First-principles data

Calculations on Co2AgSn4 (R-3m) with GGA-PBEsol yield a K_0 of 104 GPa. With GGA-PBEsol, we obtain for tetragonal FeCoPd2As2 (P-4m2) a K_0 of 186 GPa. With DFT-LDA, we obtain for rock-salt HfN a K_0 of 303 GPa. In experiments on HfN (Fm-3m), the bulk modulus is 306 GPa (rock salt, from single-crystal elastic constants). Calculations on CaYLuO4 (Cmc21) with MACE-MPA-0 (machine-learned potential) yield a K_0 of 123 GPa. With PET-OMat-S+D3(BJ) (machine-learned potential), we obtain for trigonal Hf2SnS6 (P-31m) a K_0 of 41 GPa. With SevenNet-l3i5 (machine-learned potential), we obtain for orthorhombic Cs2AgCuBrCl5 (Fmm2) a K_0 of 14 GPa. Calculations on orthorhombic ordered NbW0.5Mo1.5 (Cmmm) with PET-OMAD-S (machine-learned potential) yield a K_0 of 227 GPa. With MACE-MPA-0 (machine-learned potential), we obtain for monoclinic TiTaO4 (P21/c) a K_0 of 191 GPa. Calculations on trigonal Ni2AgCuIn2 (P3m1) with MACE-MPA-0 (machine-learned potential) yield a K_0 of 111 GPa. Calculations on Y2PdAg (P4/mmm) with GGA-PBEsol yield a K_0 of 86 GPa. Calculations on orthorhombic AgCuNiSn (Ama2) with GGA-PBEsol yield a K_0 of 133 GPa. Calculations on monoclinic LaY3Sn4 (Cm) with r²SCAN yield a K_0 of 66 GPa.